At the ωB97M-V//ωB97X-D3(BJ) level, gaseous BMeI (name: iodo(methyl)boron) shows a B 2p share of the extra electron's orbital in the relaxed anion of 38 %, a B 2s share of the extra electron's orbital in the relaxed anion of 32 %, a I 5p share of the extra electron's orbital in the relaxed anion of 14 %, a H 1s share of the extra electron's orbital in the relaxed anion of 4 %, a share of the extra electron's orbital in the relaxed anion that lies outside the free atoms' occupied shells of 7 % and a root-mean-square radius of the extra electron's orbital in the relaxed anion of 2.0 Å.
According to PBEsol on r²SCAN+rVV10 geometries, a free-standing (001) film of 6 cation layers cut from polar orthorhombic (Pca21) Hf0.5Zr0.5O2 (polar axis c, Hf and Zr in alternate planes, 1×2 cell, with 1 × (F⁻ added on the positive face and O replaced by F on the negative face) per 53 Å² cell) (remark: not checked against measurements; includes the effect of the field from its faces' net charge) has an excess energy per surface area (mean of both faces, relative to the crystal and free HF and H2O at 0 K) of 1.394 J/m² and an energy relative to the bulk monoclinic (P21/c) phase and free HF and H2O at 0 K of 439.3 meV per cation.
At the LAK on r²SCAN geometries level, a Zn atom (bonded to 4 O; 3.62 Å from the defect) at an O vacancy (charge +2; the missing O was bonded to 3 In and 1 Ga; nearest metals Ga at 2.1 Å, In at 2.5 Å, In at 2.5 Å, In at 2.7 Å and In at 3.3 Å) in amorphous InGaZnO_x (In/Ga/Zn molar ratio 3/1/1) (remark: such values missed their lab check; a learned potential made the glass) shows a quadrupole coupling C_Q of ⁶⁷Zn of 32.4 MHz.
At the LAK on r²SCAN geometries level, a Zn atom (neighbours O at 1.86, 1.94, 1.98 and 2.23 Å; nearest metal Zn at 2.79 Å; 2.59 Å from the defect) at interstitial H (charge +1; as a hydroxyl; nearest metals Zn at 2.4 Å, Zn at 2.6 Å, Zn at 2.6 Å, In at 2.7 Å and Zn at 2.8 Å) in amorphous In-Zn-O with In:Zn = 1:2 (remark: such values missed their lab check; a learned potential made the glass; the sign means little, as η is near 1) shows a quadrupole coupling C_Q of ⁶⁷Zn of 33.5 MHz and a field-gradient asymmetry η of 0.99.
According to HSE06, a defect pair of a Ga vacancy and a B-for-Ga substitution (VGa–BGa) in wurtzite GaN (charge 0, spin 3/2, about C1 symmetry, nucleus: Ga with 4 N at 1.92 to 1.99 Å, 3.62 Å from the atom with the most spin) (remark: the isotropic part lacks core polarization) has an isotropic ⁶⁹Ga hyperfine coupling a of -34.8 MHz and an axial ⁶⁹Ga hyperfine coupling b (A∥ = a + 2b) of 0.28 MHz.
At the CCSD(T)//ωB97X-D3(BJ) level, the gas-phase dissociative ionization e⁻ + YCl2(SMe) → YCl(SMe)⁺ + Cl + 2 e⁻ (remark: not checked against measurements) shows a thermochemical threshold energy at 0 K of 11.55 eV.
According to r²SCAN-D4//PBE0-D3(BJ), the gas-phase reaction BH3(NH3) → BH3 + NH3 (remark: this method missed its lab check) has a bond dissociation enthalpy at 298 K of 127.0 kJ/mol.
According to GGA-PBEsol, paired Hf and Si vacancies in tetragonal Hf$_{2}$Si (space group I4/mcm, No. 140) (remark: the same calculation in r2SCAN missed its lab check on diffusion in compounds) has an effective formation energy (stoichiometric crystal at 300 °C) of 6.05 eV.
According to GGA-PBEsol, BaZrO$_{3}$ with the perovskite structure ((110) film at +2% biaxial strain, space group Ibam, pseudocubic axes a ≤ b, single domain at 0 K and fixed strain) (remark: not checked against measurements) has a lowest principal static permittivity of 52.1, a middle principal static permittivity of 78.9 and a highest principal static permittivity of 95.9.
According to rev-vdW-DF2, subsurface interstitial F under the Mo(110) surface (the most weakly bound atom of an adsorbed layer of 5.3 F atoms/nm² (3 per cell), with the others left on the surface, most stable site 2.15 to 4.3 Å deep) has a largest displacement of a host atom (in the cell, from all its F atoms together) of 0.49 Å and a strain energy of the host lattice (in the cell, from all its F atoms together) of 2.45 eV.
At the PBE0-D3(BJ)//ωB97X-D3(BJ) level, the gas-phase dissociative ionization e⁻ + SiMe3(OtBu) → SiMe2(OtBu)⁺ + CH3 + 2 e⁻ (remark: not checked against measurements) shows a thermochemical threshold energy at 0 K of 9.57 eV.
According to r²SCAN-D4//ωB97X-D3(BJ), the gas-phase dissociative electron attachment e⁻ + OsOCl2 → OsOCl⁻ + Cl (remark: not checked against measurements) has a thermochemical threshold energy at 0 K of 1.60 eV.
According to TASK, one C atom replacing Si in the vicinity of the SiO$_{2}$/4H-SiC(1$\bar{1}$00) interface (1.1 Å into the 4H-SiC from interface 1, at a site bonded to 3 C + 1 O) (remark: one site in one model; the same calculation in HSE06 missed its lab check) has an effective correlation energy U (charge 0) of 3.37 eV and an effective correlation energy U (charge -1) of 0.03 eV.
At the HSE06 level, a defect pair of the O interstitial and a C-for-N substitution (O$_{i}$–C$_{N}$) in beta-Si$_{3}$N$_{4}$ (charge +2, spin 1/2, on the N site with 3 Si at a mean 1.73 Å, about C1 symmetry, nucleus: Si with 4 N at 1.70 to 1.92 Å, 2.75 Å from the atom with the most spin) shows a net spin on the atom (in its Voronoi cell) of 0.024 electrons, a net s spin on the atom (in its PAW sphere) of 0.006 electrons, a net p spin on the atom (in its PAW sphere) of 0.009 electrons and a net d spin on the atom (in its PAW sphere) of 0.004 electrons.
According to r²SCAN-D4//ωB97X-D3(BJ), the reaction AlCl(AsH3)(g) + e⁻ → Al(AsH3)⁺(g) + Cl(g) + 2e⁻ (remark: not checked against measurements) has a thermochemical threshold energy at 0 K of 10.57 eV.
At the HSE06-D3(BJ)//r²SCAN+rVV10 level, the reaction Cl* + aniline → NHPh* + HCl on alpha-cristobalite SiO$_{2}$(101) with a surface Cl concentration of 4.9 atoms nm⁻² (1.63 nm² cell) (remark: not checked against measurements) shows a reaction energy (from the separated reactants to the adsorbed products) of -0.26 eV, a reaction energy (from the separated reactants to the separated products) of 0.05 eV and a desorption energy of the gaseous product of 0.31 eV.